Simulation summary

formula; system; method; remark; result
amorphous HfO2 surface at a coverage of 6.7 OH per nm²; "I atom (bonded to Si, and to Hf of the surface; accepting an H bond from O) of intact adsorbed SiI4, surface coverage 0.84 nm⁻²"; r²SCAN ΔSCF on r²SCAN+rVV10 geometries; "not checked against measurements; one small patch, and a learned potential made the glass; at best metastable, as a reacted form is lower"; "core-level I 3d5/2 binding-energy shift (relative to I bonded to Si in gaseous SiI4) -3.18 eV; initial-state part of the I 3d5/2 shift (relative to I bonded to Si in gaseous SiI4) -2.00 eV; final-state (screening) part of the I 3d5/2 shift (relative to I bonded to Si in gaseous SiI4) -1.18 eV"
clean Mo(110) surface; I atom (bonded to 3 Mo of the surface) of reacted TiI4 (split into I3Ti (on Mo) and I (on Mo)), surface coverage 0.89 nm⁻²; PBEsol ΔSCF on r²SCAN+rVV10 geometries; "not checked against measurements; other products may be lower"; core-level I 3d5/2 binding-energy shift (relative to I bonded to Ti in gaseous titanium tetraiodide, after adding the adsorbate-free surface's work function) -1.22 eV
bare Co(0001); "I atom (bonded to Hf, and to 2 Co of the surface; one of 3 alike) of intact adsorbed HfI4, coverage 1.19 per nm²"; PBEsol ΔSCF on r²SCAN+rVV10 geometries; not checked against measurements; core-level I 3d5/2 binding-energy shift (relative to I bonded to Hf in gaseous HfI4, after adding the adsorbate-free surface's work function) -1.25 eV
clean (100) facet of the cubic polymorph of TaN (distorted structure); "I atom (in I2Si; bonded to Si, and to Ta of the surface; one of 2 alike) of reacted SiI4 (split into I2Si (on Ta) and 2 × I (on Ta)), surface coverage 0.65 nm⁻²"; RPBE ΔSCF on r²SCAN+rVV10 geometries; "not checked against measurements; the thin slab distorts; the surface is metastable, as it has a lower form; the slab is probably too thin, so it may be 0.4 eV off; other products may be lower"; core-level I 3d5/2 binding-energy shift (relative to I bonded to Si in gaseous SiI4, after adding the adsorbate-free surface's work function) -3.49 eV
bare anatase TiO2(101); I atom (bonded to Hf) of intact adsorbed HfI4, coverage 0.86 per nm²; r²SCAN ΔSCF on r²SCAN+rVV10 geometries; not checked against measurements; "core-level I 3d5/2 binding-energy shift (relative to I bonded to Hf in gaseous HfI4) -2.62 eV; initial-state part of the I 3d5/2 shift (relative to I bonded to Hf in gaseous HfI4) -1.36 eV; final-state (screening) part of the I 3d5/2 shift (relative to I bonded to Hf in gaseous HfI4) -1.26 eV"
CoSi2(111) (bare, Si-Co-Si termination); I atom (bonded to Si) of intact adsorbed SiI4, surface coverage 0.91 nm⁻²; PBEsol ΔSCF on r²SCAN+rVV10 geometries; "not checked against measurements; at best metastable, as a reacted form is lower; a charge-transfer final state, so the main line may lie higher"; core-level I 3d5/2 binding-energy shift (relative to I bonded to Si in gaseous SiI4, after adding the adsorbate-free surface's work function) -1.82 eV
amorphous Al2O3 with 7.2 F per nm²; I atom (bonded to Si) of intact adsorbed SiH2I2, coverage 0.90 per nm²; PBEsol ΔSCF on r²SCAN+rVV10 geometries; "not checked against measurements; one small patch, and a learned potential made the glass; the surface is metastable, as it has a lower form"; core-level I 3d5/2 binding-energy shift (relative to I bonded to Si in gaseous SiH2I2) 0.05 eV
amorphous SiO2 surface at a coverage of 4.1 OH per nm²; "I atom (in a molecule with no bond to the surface; bonded to Si; one of 4 alike) of intact adsorbed SiI4, surface coverage 0.69 nm⁻²"; PBEsol ΔSCF on r²SCAN+rVV10 geometries; "not checked against measurements; one small patch, and a learned potential made the glass; the surface is metastable, as it has a lower form"; core-level I 3d5/2 binding-energy shift (relative to I bonded to Si in gaseous SiI4) -0.70 eV
clean Ge(100)-p(2×2) with buckled dimers; "I atom (bonded to Hf, and to Ge of the surface; I-Hf 2.75 Å, I-surface Ge 2.90 Å) of intact adsorbed HfI4, surface coverage 0.78 nm⁻²"; r²SCAN ΔSCF on r²SCAN+rVV10 geometries; not checked against measurements; "core-level I 3d5/2 binding-energy shift (relative to I bonded to Hf in gaseous HfI4) -0.96 eV; initial-state part of the I 3d5/2 shift (relative to I bonded to Hf in gaseous HfI4) 1.00 eV; final-state (screening) part of the I 3d5/2 shift (relative to I bonded to Hf in gaseous HfI4) -1.96 eV"